{"formula": "Rh(CH2CHCH2)(CO)2* dissociation to Rh(CH2CHCH)(CO)2* + H* on NH/Rh(211) with 7.5 NH species/nm²", "case": "1.07 nm² of surface per periodic cell", "xc": "harmonic transition-state theory on optB88-vdW//rev-vdW-DF2", "remark": "the same calculation in rev-vdW-DF2 missed its lab check on clean surfaces' barriers; the layer rearranges into a higher form than its reference, and a lower one may exist; may be too fast, as any rise to the separated fragments isn't counted", "log10 of the forward rate constant in s⁻¹ at 200 °C": 1.3, "log10 of the forward rate constant in s⁻¹ at 300 °C": 3.3, "log10 of the forward rate constant in s⁻¹ at 400 °C": 4.7, "log10 of the probability of reaction per impinging gas molecule at 300 °C, provided the layer does not block it": 0.0}
{"formula": "CCCHC(C)O* → CHCC* + CCO* on the Al/Cu-terminated η2-CuAl(001) surface, indexed with b < c < a", "xc": "harmonic transition-state theory on rev-vdW-DF2", "remark": "this method missed its lab check on barriers; the surface itself rearranges; a much lower path may exist", "log10 of the forward rate constant in s⁻¹ at 200 °C": -1.4, "log10 of the forward rate constant in s⁻¹ at 300 °C": 1.3, "log10 of the forward rate constant in s⁻¹ at 400 °C": 3.3}
{"formula": "surface reaction SiBr2N(CH3)2* → N(CH3)2* + SiBr2* on C54 TiSi2(131) (Si/Ti termination, a < b < c setting)", "xc": "harmonic transition-state theory on optB88-vdW//rev-vdW-DF2", "remark": "the same calculation in rev-vdW-DF2 missed its lab check on barriers; a bond is so stretched that an adsorbate may be little more than its pieces; only an estimate, as no saddle converged; a reactant or product has no intact minimum; further bonds break past the saddle", "log10 of the forward rate constant in s⁻¹ at 200 °C": 5.3, "log10 of the forward rate constant in s⁻¹ at 300 °C": 6.6, "log10 of the forward rate constant in s⁻¹ at 400 °C": 7.5}
{"formula": "reaction Al(N(CH3)2)(C2H5)2* → Al(N(CH3)2)(C2H5)* + C2H5* on Al-terminated D023-ZrAl3(110)", "xc": "harmonic transition-state theory on optB88-vdW//rev-vdW-DF2", "remark": "the same calculation in rev-vdW-DF2 missed its lab check on barriers", "log10 of the forward rate constant in s⁻¹ at 200 °C": 11.5, "log10 of the forward rate constant in s⁻¹ at 300 °C": 11.9, "log10 of the forward rate constant in s⁻¹ at 400 °C": 12.1, "300 °C reverse rate constant per site at unit coverages, log10(k/s⁻¹)": 8.8, "common logarithm of the reaction probability per molecule striking the surface from the gas at 300 °C": 0.0}
{"formula": "the reaction SiI2OC(CH3)(CHC(CH3)(O))* → acac* + SiI2* on Co/Si-terminated CoSi2(110)", "case": "acac: acetylacetonate", "xc": "harmonic transition-state theory on rev-vdW-DF2", "remark": "this method missed its lab check on barriers", "log10 of the forward rate constant in s⁻¹ at 200 °C": 7.9, "log10 of the forward rate constant in s⁻¹ at 300 °C": 8.7, "log10 of the forward rate constant in s⁻¹ at 400 °C": 9.2}
{"formula": "reaction Ir(MeCp)(cod)* → Ir(cyclo[C(CH2)CHCHCHCH])(cod)* + H* on Ir(111) precovered with 5.6 NH per nm²", "case": "1.61 nm² cell, cod: 1,5-cyclooctadiene", "xc": "harmonic transition-state theory on rev-vdW-DF2", "remark": "this method missed its lab check on clean surfaces' barriers; the layer has a lower arrangement that the search missed; the barrier may be too high, as the path starts above the reactants' lowest state; the search may have missed a lower arrangement of the layer; may be too fast, as any rise to the separated fragments isn't counted", "log10 of the forward rate constant in s⁻¹ at 200 °C": 0.7, "log10 of the forward rate constant in s⁻¹ at 300 °C": 2.8, "log10 of the forward rate constant in s⁻¹ at 400 °C": 4.3}
{"formula": "reaction N2H4* → 2 NH2* on Ru(0001) precovered with 1.3 dmbd per nm²", "case": "1.59 nm² cell, dmbd: 2,3-dimethylbutadiene", "xc": "harmonic transition-state theory on r²SCAN+rVV10//rev-vdW-DF2", "remark": "the same calculation in rev-vdW-DF2 missed its lab check on clean surfaces' barriers", "log10 of the forward rate constant in s⁻¹ at 200 °C": 8.8, "log10 of the forward rate constant in s⁻¹ at 300 °C": 9.6, "log10 of the forward rate constant in s⁻¹ at 400 °C": 10.1, "300 °C reverse rate constant per site at unit coverages, log10(k/s⁻¹)": -6.7}
{"formula": "reaction Hf(CH3O)(MeCp)2(NH2)* → Hf(MeCp)2(NH2)* + CH3O* on Hf/N-terminated HfN(100)", "xc": "harmonic transition-state theory on RPBE//rev-vdW-DF2", "log10 of the forward rate constant in s⁻¹ at 200 °C": -0.2, "log10 of the forward rate constant in s⁻¹ at 300 °C": 2.1, "log10 of the forward rate constant in s⁻¹ at 400 °C": 3.6, "300 °C reverse rate constant per site at unit coverages, log10(k/s⁻¹)": 1.8}
{"formula": "reaction Cu(hfac)2* + H* → Cu(hfac)* + Hhfac* on Al-terminated θ-CuAl2(001) precovered with 10.9 H per nm²", "case": "1.83 nm² cell, Hhfac: hexafluoroacetylacetone (enol), hfac: hexafluoroacetylacetonate", "xc": "harmonic transition-state theory on optB88-vdW//rev-vdW-DF2", "remark": "the same calculation in rev-vdW-DF2 missed its lab check on clean surfaces' barriers; the surface itself rearranges; the layer rearranges into a higher form than its reference, and a lower one may exist; it may split as it lands; only an estimate, as no saddle converged; may be too fast, as any rise to the separated fragments isn't counted", "log10 of the forward rate constant in site⁻¹ s⁻¹ at 200 °C and unit coverages": 1.4, "log10 of the forward rate constant in site⁻¹ s⁻¹ at 300 °C and unit coverages": 3.4, "log10 of the forward rate constant in site⁻¹ s⁻¹ at 400 °C and unit coverages": 4.8}
{"formula": "the reaction CH3CH(CH3)NCHCH* → CH3CH(CH2)NCHCH* + H* on Ni/Si-terminated NiSi(010) (axes b < a < c)", "xc": "harmonic transition-state theory on r²SCAN+rVV10//rev-vdW-DF2", "remark": "the same calculation in rev-vdW-DF2 missed its lab check on barriers", "log10 of the forward rate constant in s⁻¹ at 200 °C": 2.9, "log10 of the forward rate constant in s⁻¹ at 300 °C": 4.5, "log10 of the forward rate constant in s⁻¹ at 400 °C": 5.6, "300 °C reverse rate constant per site at unit coverages, log10(k/s⁻¹)": -1.5}
{"formula": "the reaction Co(CH2CHCH2)(CO)3* → Co(CH2CHCH2)(CO)2* + CO* on Co/Si-terminated CoSi(100) precovered with 15.4 H per nm²", "case": "1.56 nm² cell", "xc": "harmonic transition-state theory on r²SCAN+rVV10//rev-vdW-DF2", "remark": "the same calculation in rev-vdW-DF2 missed its lab check on clean surfaces' barriers; an adsorbed state may be short-lived; the slab's lower magnetic state isn't used; may be too fast, as any rise to the separated fragments isn't counted", "log10 of the forward rate constant in s⁻¹ at 200 °C": 8.1, "log10 of the forward rate constant in s⁻¹ at 300 °C": 9.1, "log10 of the forward rate constant in s⁻¹ at 400 °C": 9.8}
{"formula": "reaction MoO2(acac)2* + O* → MoO2(acac)* + CH3C(O)2CHC(CH3)O* on Mo(110) precovered with 4.6 O per nm²", "case": "1.75 nm² cell, acac: acetylacetonate", "xc": "harmonic transition-state theory on optB88-vdW//rev-vdW-DF2", "remark": "the same calculation in rev-vdW-DF2 missed its lab check on clean surfaces' barriers; the barrier may be too high, as the path starts above the reactants' lowest state; the path may rise further; only an estimate, as no saddle converged; may be too fast, as any rise to the separated fragments isn't counted", "log10 of the forward rate constant in site⁻¹ s⁻¹ at 200 °C and unit coverages": -17.0, "log10 of the forward rate constant in site⁻¹ s⁻¹ at 300 °C and unit coverages": -11.7, "log10 of the forward rate constant in site⁻¹ s⁻¹ at 400 °C and unit coverages": -7.9}